Simulation summary

cubic diamond (C), substitutional B impurity next to a substitutional Mg impurity, charge 0, spin 1/2, about Cs symmetry, nucleus: C with 3 C at 1.48 to 1.50 Å and 1 Mg at 1.87 Å, 2.92 Å from the atom with the most spin, mean of 2 alike by HSE06 hybrid DFT → smallest-magnitude principal component of the carbon-13 HFC tensor 9.27 MHz, A(¹³C) principal value (second largest in magnitude) 9.50 MHz, largest-magnitude principal value of the ¹³C hyperfine tensor 42.2 MHz, core-polarization contribution to the ¹³C isotropic hyperfine coupling constant -12.2 MHz
perovskite KTaO3 with 4 Nb for Ta in 8 formula units, one quasi-random cell, stress-free, space group Cc, pseudocubic axes a ≤ b ≤ c, single domain at 0 K and fixed strain by DFT (PBEsol) (remark: the same calculation in r2SCAN+rVV10 missed its lab check; the cell is polar, so this may be a frozen ferroelectric's response; the soft mode is very sensitive to the pseudopotentials) → smallest eigenvalue of the static dielectric tensor 78.2, middle eigenvalue of the static dielectric tensor 115, static dielectric constant κ along the highest-permittivity principal axis 120
α-Al2O3 [R-3c], Mg on Al's site next to interstitial Cu, charge -1, spin 1/2, about C3 symmetry, nucleus: O with 3 Al at 1.79 to 1.85 Å and 1 Mg at 2.20 Å, 1.79 Å from the atom with the most spin, mean of 3 alike by HSE06 hybrid DFT (remark: this charge is never the stable one) → oxygen-17 hyperfine interaction tensor eigenvalue closest to zero -28.2 MHz, oxygen-17 hyperfine interaction tensor eigenvalue with the middle absolute value -28.3 MHz, largest-magnitude principal value of the ¹⁷O hyperfine tensor -36.3 MHz, core contribution to the ¹⁷O Fermi contact term 1.34 MHz
amorphous In2O3, O atom (bonded to 3 In; to 4 In without the defect; 2.51 Å from the defect) at an O vacancy holding two H (charge +2; as one H on metal and a hydroxyl; the missing O was bonded to 4 In; nearest metals In at 2.0 Å, In at 2.3 Å, In at 2.4 Å, In at 2.9 Å and In at 4.0 Å) by r2SCAN meta-GGA (remark: such values missed their lab check; a learned potential made the glass) → ¹⁷O quadrupole coupling constant (C_Q) 4.95 MHz, asymmetry parameter of the nuclear quadrupole interaction 0.22
a-In–Ga–Zn–O with cation ratio In:Ga:Zn = 2:1:3, O atom (bonded to 2 In and 1 Zn; 3.11 Å from the defect) at an O vacancy holding one H (charge +1; as H on metal; the missing O was bonded to 1 In and 2 Zn; nearest metals Zn at 1.8 Å, In at 2.0 Å, Zn at 2.6 Å, Zn at 3.4 Å and Zn at 3.4 Å) by LAK on r²SCAN geometries (remark: such values missed their lab check; a learned potential made the glass) → ¹⁷O quadrupole coupling constant (C_Q) 5.33 MHz
a-TeO2, reaction Te-O + H2O → Te-OH + H-O of one molecule with one Te-O bond, for one 1.88 Å Te–O bond selected for low product energy, attacked Te coordinated by 3 O, leaving O by 2 Te, Te–O–Te angle 129° by r²SCAN+rVV10 (remark: this method missed its lab check on reaction energies; a learned potential made the glass; the molecule splits at another bond first; the attacked bond doesn't fully break) → reaction free energy (25 °C, 1 bar of each gas) -0.13 eV, reaction free energy (400 °C, 1 bar of each gas) 0.50 eV, reaction free energy (900 °C, 1 bar of each gas) 1.30 eV
TiSi2 [Cmcm], W on Ti's site by optB86b-vdW on r²SCAN geometries (remark: not checked against measurements) → solution energy of W relative to bulk W and bulk Ti 1.85 eV
Zr [P63/mmc, No. 194], F at a vacancy trap site, vacancies in thermal equilibrium, HF and H2 partial pressures of 1 bar each, neglecting compound formation by PBEsol on rescaled r²SCAN geometries (remark: not checked against measurements) → log₁₀ solubility of F (F/host atomic ratio) at 100 °C -11.8, log₁₀ solubility of F (F/host atomic ratio) at 400 °C -8.2, log₁₀ solubility of F (F/host atomic ratio) at 800 °C -6.4
LaCl3(py) → LaCl3 + py in the gas phase, py: pyridine by ωB97M-V//ωB97X-D3(BJ) (remark: not checked against measurements) → BDE(0 K) 1.38 eV
aqueous reaction H2O + H16GeOSi9 (SMILES [OH][Ge]12[SiH2][SiH]3[SiH2][SiH]([SiH2][SiH]([SiH2]3)[SiH2]1)[SiH2]2) → H18GeO2Si9 (SMILES [OH][Ge]1([OH])[SiH2][SiH]2[SiH2][SiH]([SiH3])[SiH2][SiH]([SiH2]2)[SiH2]1), pure water as a continuum only, non-dissociated solutes at 1 mol/L by ωB97M-V/SMD//B3LYP-D4 (remark: checked against only a few measurements) → Gibbs free energy of reaction at 25 °C 11.7 kJ/mol, electronic energy of reaction -4.2 kJ/mol
ZnTe (F-43m) with Sb on 6.25% of the Te sites (1.1×10²¹ cm⁻³), periodic array of neutral dopants, at the undoped r2SCAN+rVV10 lattice, no spin-orbit coupling by LAK on r²SCAN geometries (remark: not checked against measurements) → Fermi-surface spectral weight of the unfolded band 65 %, projection of the band onto Sb atoms at the Fermi surface 21 %, projected weight of the undoped band on the atom to be replaced, at the Fermi surface 5.1 %
wurtzite ZnO [P63mc], Se on O's site, in its lowest form at each charge by HSE06 hybrid DFT (remark: not checked against measurements) → Fermi level above EV at which the stable charge state changes between +1 and 0, with -2% biaxial strain in the (001) plane 0.317 eV
solid Cd(C17H29)2 (C17H29 has SMILES CC(C)(C)c1cc(C(C)(C)C)[c-](C(C)(C)C)c1), 2 formula units per primitive cell of the P21/c molecular crystal by r²SCAN+rVV10//rev-vdW-DF2 (remark: the same calculation in rev-vdW-DF2 missed its lab check on differences between like compounds) → static energy of sublimation ΔE_sub, phonons and molecular vibrations excluded 164.3 kJ/mol, enthalpy of sublimation at 298 K, estimated as the static sublimation energy minus 2RT 159.4 kJ/mol
InP(110) (clean surface), N atom (bonded to 2 C and Si) of intact adsorbed SiMe2(NMe2)2, coverage 0.68 × 10¹⁴ cm⁻² by HSE06 ΔSCF on r²SCAN+rVV10 geometries (remark: its lab check passed, but had no case like this) → binding energy Eb of the nitrogen 1s level with respect to the vacuum level of the surface without adsorbates (calibrated to one measured line) 403.72 eV
c-Si, substitutional Sn impurity next to an interstitial Cu atom, total magnetization (μB): 0 for q = +1, 1 for q = 0 by DD-r²SCAN → (0/+1) charge transition level above the VBM 0.99 eV, (0/+1) charge transition level below the CBM 0.16 eV
amorphous SiO2 bearing 4.1 OH groups per square nanometer, surface O atom (bonded to Si, and to Ge of the adsorbate; 0.7 Å below the adsorbate-free surface's top heavy atom; one of 2 alike) beside the adsorbed product of the step O-H* + O-GeF3* → (O)2GeF2* + HF (earlier: GeF4 binds at O-H and loses F as HF), coverage 0.69 × 10¹⁴ cm⁻² by PBEsol ΔSCF on r²SCAN+rVV10 geometries (remark: its lab check passed, but had no case like this; one small patch, and a learned potential made the glass; the surface is metastable, as it has a lower form; the product may have lower forms) → binding energy Eb of the oxygen 1s level with respect to the vacuum level of the surface without adsorbates (calibrated to one measured line) 538.56 eV, EB(O 1s) − EB(substrate O 1s) 0.39 eV
PdSi [Pnma, No. 62], (101) face, MnP-type structure (b < a < c), 16.5 Å slab relaxed in a 1×1 cell, cleaved between atomic planes 0.85 Å apart, Si-terminated on both sides, outermost Si atom by r2SCAN meta-GGA → outward displacement from the ideal bulk position -0.36 Å, in-plane displacement from the bulk position 1.83 Å, Bader charge 0.45 e, nearest Si–Pd separation 2.451 Å
OH-covered monoclinic HfO2(-111) (2.3 terminal OH nm⁻², 2.3 bridging OH nm⁻²), band of the wag of CH2 bonded to Al and C (mixed with the rock of CH3 bonded to C; 2 modes per cell) at the reacting site after the step O-H* + AlEt3 → O-AlEt2* + C2H6, A_cell = 1.3 nm² by r²SCAN+rVV10 (remark: such values missed their lab check in r2SCAN+rVV10; the product may have lower forms) → intensity-weighted band centre (harmonic) 1212 1/cm, harmonic frequency with H replaced by D 1013 1/cm
W at the Σ9 symmetric tilt grain boundary with [1-10] tilt axis and (221) habit plane in fcc Ir, on the most open Ir site of the GB, 1 solute/0.89 nm² by r2SCAN meta-GGA (remark: this method missed its lab check) → solute binding energy relative to a substitutional site in bulk Ir, negative if bound 0.18 eV
a-In–Ga–Zn–O with cation ratio In:Ga:Zn = 10:1:1, O atom (neighbours In at 2.07 Å (which has 5 O), In at 2.08 Å (5 O), In at 2.17 Å (6 O); 2.62 Å from the defect) at an O vacancy (charge 0; the missing O was bonded to 3 In and 1 Zn; nearest metals In at 2.1 Å, In at 2.1 Å, Zn at 2.6 Å, In at 2.9 Å and Zn at 3.7 Å) by r²SCAN ΔSCF (remark: not checked against measurements; a learned potential made the glass) → O 1s chemical shift in binding energy, referenced to the average of all O sites in the defect-free film -0.12 eV
CdTe (F-43m) with P replacing 1.56% of the Te atoms (2.3×10²⁰ cm⁻³), neutral dopants in a periodic supercell, lattice constants fixed at the undoped r2SCAN+rVV10 values, without SOC by LAK on r²SCAN geometries (remark: not checked against measurements) → Ω_cell × rms hole–dopant matrix element Mkk′ for k and k′ 0.42 Å⁻¹ apart at 0.12 eV from the band edge 43 eV Å³
Al2Au [Fm-3m, No. 225] by RPBE on r²SCAN geometries → enthalpy of formation -0.4 eV/atom [experimental value: formation enthalpy -30.2 kcal/mol (298 K)]
Pb-substituted GaAs (F-43m, Ga-site dopant fraction 6.25%, dopant concentration 1.4×10²¹ cm⁻³), periodically doped with neutral impurities, r2SCAN cell parameters from before doping, excluding SOC by TASK on r²SCAN geometries (remark: not checked against measurements; its carriers are neither clearly free nor bound) → position of the L conduction-band minimum relative to Ec before doping 0.340 eV
bare Mo(110), C atom (bonded to O and Cr, and to 3 Mo of the surface; one of 3 alike) of intact adsorbed Cr(CO)6, coverage 0.89 per nm² by r²SCAN on r²SCAN+rVV10 geometries → C Bader charge (ground state) -0.17 e, Bader atomic charge q(C) in the core-hole final state, hole charge counted -0.71 e, adsorbate's uptake of Bader electrons in response to core ionisation (overstates the charge transfer) 1.06, difference between the highest and lowest initial-state C 1s shifts of like atoms 0.10 eV
aqueous Sn(OH)3-OSn(OH)3 + HF2⁻ reaction (Sn–O cleavage, SnO2 cluster model), extra explicit waters: 3, etchant: 1 M, path: new group binds to the metal first by r²SCAN-D4/SMD//B3LYP-D4 (remark: this method missed its lab check; includes the metal's uptake of water; the metal may hold too few waters; forms with a further bridge, which can be much lower, were left out) → free energy of the pre-reaction complex with respect to the isolated reactants at 25 °C -100.7 kJ/mol, Gibbs free energy difference ΔG at 25 °C of transition state 1 (Sn-F formation accompanied by H transfer) with respect to the sum of the isolated reactants -92.3 kJ/mol, Gibbs free energy of the first intermediate (bond intact, new non-water ligand on the metal) relative to the separated reactants at 25 °C -134.2 kJ/mol, G_rel(TS2) at 25 °C (Sn–F bond making, isolated reactants = 0) -99.5 kJ/mol, free energy of intermediate 2, with the bond unbroken and a new non-aqua ligand on the metal centre, relative to the isolated reactants at 25 °C -168.1 kJ/mol, Gibbs energy ΔG of the Sn–O bond-breaking transition state TS3 at 25 °C referenced to infinitely separated reactants -111.6 kJ/mol
elementary step CH2CCHC(CH2)O* → CH2C(O)CHCCH* + H* at the Al/Ru-terminated (110) surface of RuAl by RPBE//rev-vdW-DF2 (remark: not checked against measurements) → ΔE_rxn (species adsorbed separately) -0.30 eV
AlSc [Pm-3m, No. 221], Nb diffusing by the vacancy mechanism, substitutional on the Sc site, paired with a Sc vacancy, chemical potentials limited by the elemental phases or spontaneous vacancy formation, competing compounds neglected by RPBE on r²SCAN geometries (remark: the same calculation in r2SCAN missed its lab check; the whole cell distorts, so it may depend on the cell's size; diffusion in real samples may be far faster) → activation energy of diffusion with equilibrium vacancies, Sc-rich 2.34 eV, activation energy of diffusion with equilibrium vacancies, Al-rich 1.47 eV
amorphous In-Ga-Zn oxide (In:Ga:Zn = 1:3:6), O atom (of those within 4 Å) whose 1s level changes most at an O vacancy (charge 0) by HSE06 on r²SCAN geometries (remark: such values missed their lab check; a learned potential made the glass; some sites may ionize in a larger cell; some sites include a lasting rearrangement of the glass) → ¹⁷O C_Q magnitude (mean of the 9 sites with 1 Ga and 3 Zn neighbors) 3.11 MHz, average absolute quadrupolar coupling constant C_Q of O-17, 5 sites bonded to 1 In, 1 Ga and 2 Zn 2.68 MHz, ¹⁷O C_Q magnitude (mean of the 3 sites with 1 In and 3 Zn neighbors) 3.48 MHz
(100) face of Si0.5Ge0.5, 2×1 reconstructed and covered with one hydrogen per dimer atom, after gaining 2.4 HF units per square nanometer, recoil ejection of H from the surface, H recoil perpendicular to and away from the surface, site 1.66 Å below the outermost atom, 1 H–Ge surface bond, cell area 1.22 nm², 0 K by r2SCAN meta-GGA (remark: not checked against measurements) → rigid dissociation energy for loss of neutral H (no atoms relaxed) 3.19 eV
the aqueous cleavage of the Si-H bond of SiH2(CH3)-H (a cluster model of hydrogen-rich SiC or SiCO) by F⁻, 3 further explicit waters, etchant at 1 mol/L, associative path by r²SCAN-D4/SMD//B3LYP-D4 (remark: this method missed its lab check; the change with temperature is unreliable) → log₁₀(k_TST/s⁻¹) per bond (80 °C, [etchant] = 1 M) -1.9
vapor-phase ligand metathesis of SiHCl3 with SiH4 giving SiH2Cl2 and SiH3Cl by ωB97X-D3(BJ) → d(Si-Cl) for the reacting bond of reactant 1 2.03 Å, Mayer bond order of the reacting Si-Cl bond in the first reactant 1.22, first reactant's Hirshfeld charge on silicon 0.35 e, length of the silicon–hydrogen bond that reacts in the second reactant 1.48 Å, second-reactant Mayer bond order for the Si–H bond that undergoes reaction 0.96, Hirshfeld charge on Si in the second reactant 0.29 e
a-Ta3N5, one He atom by r²SCAN on r²SCAN+rVV10 geometries (remark: not checked against measurements; a learned potential made the glass; in some cells counted from a lower form of the glass) → insertion energy at the most favorable site (from the gas phase, negative when bound, median across 5 cells) 0.29 eV